DFT results

At the r2SCAN meta-GGA level, orthorhombic SrIr₅Zn₇ (space group Imm2) shows a real part ε1 of the complex permittivity for 633 nm light of -2.1 and an imaginary relative permittivity (2nk) at 633 nm of 21.
According to r2SCAN meta-GGA, monoclinic Sc₆BiAs₂Te₃ (space group C2/m) has a real part ε1 of the complex permittivity for 633 nm light of 6.4 and an imaginary relative permittivity (2nk) at 633 nm of 8.6.
At the r2SCAN+rVV10 shifted to the HSE06 gap level, triclinic Sr₂P₂S₆·10H₂O (space group P-1) shows a refractive index extrapolated to infinite wavelength of 1.85, an ε∞ of 3.43, a refractive index n (λ = 589 nm) of 1.90, a Δn(λ → ∞) of 0.066, a birefringence at 589 nm of 0.070 and an Abbe's number of 27.
According to r2SCAN+U, triclinic CoTe₆O₁₃ (space group P-1) has a linear pressure coefficient of Eg of -1.6 meV/GPa, a calculated volume deformation potential of the band gap aV of 0.08 eV, a calculated dE_g^dir/d ln V of 0.18 eV, a normalized volume derivative of the magnetic moment, (V/M)(dM/dV) of 0.01 and a bulk modulus of elasticity of 48.1 GPa.
At the r2SCAN meta-GGA level, monoclinic La₂IrAgZn (space group P2₁/m) shows an elastic stiffness C44 of 12.4 GPa, an elastic stiffness C55 of 23.4 GPa, an elastic stiffness C66 of 23.0 GPa, an elastic stiffness C15 of 4.4 GPa, an elastic stiffness C25 of -1.5 GPa and an elastic stiffness C35 of 1.1 GPa.
At the HSE06 hybrid DFT level, Tl2MnAcCl8 (space group P-1) shows a magnitude of the largest Mn magnetic moment within atomic spheres of 3.69 μ_B.
At the r2SCAN meta-GGA level, monoclinic Ag₂GeS₃ (space group P2₁/c) shows a B/G of 3.00, a longitudinal wave speed cL of 3.44 km/s, a transverse wave speed cT of 1.65 km/s, an average acoustic velocity of 1.86 km/s, a Debye characteristic temperature of 197 K and a lower limit of lattice thermal conductivity of 0.47 W m⁻¹ K⁻¹.
At the r2SCAN+rVV10 level, monoclinic ordered Rb₀.₅Li₀.₅AgTe (space group C2/m) shows a calculated minimum direct band gap of 0.91 eV and a calculated band gap with SOC of 0.80 eV.
At the r2SCAN meta-GGA level, tetragonal ThNCl (space group P4/nmm) shows an avg. Bader vol. (Th) of 19.6 Å³, an avg. Bader vol. (N) of 13.3 Å³ and an avg. Bader vol. (Cl) of 25.8 Å³.
At the r2SCAN meta-GGA level, orthorhombic LaMg₇Cu₅ (space group Imm2) shows a reflectivity at 450 nm of 61 %, a reflectivity at 550 nm of 69 %, a reflectivity at 633 nm of 69 % and a reflectivity at 650 nm of 70 %.
At the r2SCAN+rVV10 level, K2CeSnTe4 (space group P2/m) shows an enthalpy of formation of -1.1 eV per atom.
According to r2SCAN meta-GGA, cubic Sc₄AgAl₁₂ (space group Im-3m) has an average Sc Bader charge of 1.36 e, an average Ag Bader charge of -2.62 e and an average Al Bader charge of -0.23 e.
According to r2SCAN+U, rhombohedral Pu₂BrCl₄ (space group R-3m) has a shortest Pu–Br distance of 2.91 angstrom and a shortest Pu–Cl distance of 2.91 angstrom.
According to r2SCAN+rVV10, monoclinic GeSi₂As₃ (space group C2/m) has an avg. Bader vol. (Ge) of 19.7 Å³, an avg. Bader vol. (Si) of 15.2 Å³ and an avg. Bader vol. (As) of 29.7 Å³.
According to r2SCAN+rVV10, Ba3P3I2 (space group Pnma) has a visible transmittance T_vis at a film thickness of 10 nm of 81 %, a width of the photon-energy range with hyperbolic dispersion of 0.45 eV and an average interband ε₂ between 800 and 2500 nm of 1.1.
According to r2SCAN meta-GGA, triclinic ZnAs (space group P-1) has an avg. Bader vol. (Zn) of 15.8 Å³ and an avg. Bader vol. (As) of 25.8 Å³.
At the r2SCAN+rVV10 level, Ba2AuP (space group R3m) shows a V/N of 36 Å³/atom.
According to r2SCAN meta-GGA, TaSeO5 (space group P1) has a linear pressure coefficient of Eg of 78.3 meV/GPa, a calculated volume deformation potential of the band gap aV of -2.45 eV, a calculated dE_g^dir/d ln V of -2.08 eV and a bulk modulus of elasticity of 31.3 GPa.
At the r2SCAN meta-GGA level, tetragonal Y₂Sc₃ (space group I4/mmm) shows a normalized volume derivative of the magnetic moment, (V/M)(dM/dV) of 0.61 and a bulk modulus of elasticity of 45.5 GPa.
At the r2SCAN meta-GGA level, wilkmanite (Ni3Se4) (space group C2/m) shows a number of 3d electrons per nickel atom in filled states of 8.6, an occupied Ni 3d band center relative to the Fermi level of -2.53 eV, a number of 4p electrons per selenium atom in filled states of 4.5 and an occupied Se 4p band center relative to the Fermi level of -3.95 eV.
At the r2SCAN meta-GGA level, Ir-193 Moessbauer spectrometry of tetragonal SrIr₄P₃ (space group P4/mmm) shows an Ir isomer shift relative to Ir metal of -0.67 mm/s.
According to r2SCAN meta-GGA, monoclinic Hf₂TiPd₄As₄ (space group Pm) has a number of 4s electrons per arsenic atom in filled states of 1.5, an occupied As 4s band center relative to the Fermi level of -12.10 eV, a number of 4p electrons per arsenic atom in filled states of 3.7 and an occupied As 4p band center relative to the Fermi level of -4.20 eV.
According to r2SCAN meta-GGA, trigonal Ti₄WIr (space group P-3m1) has a reflectivity at 450 nm of 56 %, a reflectivity at 550 nm of 56 %, a reflectivity at 633 nm of 60 % and a reflectivity at 650 nm of 59 %.
According to r2SCAN meta-GGA, tetragonal Sr₂MgCu₄Sn₃ (space group P-4m2) has an avg. Bader vol. (Sr) of 19.6 Å³, an avg. Bader vol. (Mg) of 8.2 Å³, an avg. Bader vol. (Cu) of 21.1 Å³ and an avg. Bader vol. (Sn) of 28.9 Å³.
According to r2SCAN meta-GGA, orthorhombic BaMnS₃ (space group Pnma) has an average electron effective mass of 1.80 mₑ.
At the HSE06 hybrid DFT level, tetragonal Zr₃Se₂ (space group I4/mmm) shows a calculated VBM–CBM gap of 0.0 eV.
According to r2SCAN meta-GGA, monoclinic Sc₂NiSn (space group P2₁/m) has an average Sc Bader charge of 1.47 e, an average Ni Bader charge of -1.54 e and an average Sn Bader charge of -1.39 e.
At the r2SCAN meta-GGA level, Pd5Cu2In (space group I4/mmm) shows an imaginary dielectric function ε2 (interband only) at 0.5 eV of 103, an imaginary dielectric function ε2 (interband only) at 0.75 eV of 65, an imaginary dielectric function ε2 (interband only) at 1 eV of 46, an imaginary dielectric function ε2 (interband only) at 1.25 eV of 29, an imaginary dielectric function ε2 (interband only) at 1.5 eV of 25 and an imaginary dielectric function ε2 (interband only) at 2 eV of 17.
At the r2SCAN+rVV10 level, monoclinic K₂ThCl₆ (space group P2₁/c) shows an energy separation between the two highest valence bands of 0.00 eV.
According to r2SCAN+U, CsSrUCl6 (space group P-31c) has an average electron effective mass of 20.00 mₑ.
At the r2SCAN meta-GGA level, tetragonal UCr₂Si₂ (space group I4/mmm) shows a U local moment of 2.25 μ_B.
At the GW (G0W0 from r2SCAN) level, stillwellite-type BaBPO₅ shows a calculated minimum direct band gap of 8.92 eV, a Z factor at the valence band edge of 0.81, a quasiparticle weight at the conduction band minimum of 0.87, a calculated band gap with SOC of 8.93 eV and a calculated smallest same-k valence-to-conduction gap with SOC of 8.93 eV.